DFT results

Task: estimate the r²SCAN+rVV10 result for Cs2Li2TiS4 [P42/mcm].
Answer: first-neighbor distance r(Ti–S) 2.26 Å, first-neighbor distance r(Li–S) 2.47 Å and first-neighbor distance r(Cs–S) 3.63 Å

Q: What does DFT-r2SCAN give for Ba2ZnRuO6 [Fm-3m]?
A: The abs. cross section per particle volume (small sphere in water, 400–700 nm) is 14 μm²/μm³ and the abs. cross section per particle volume (small sphere in water, 700–1350 nm) is 1.2 μm²/μm³.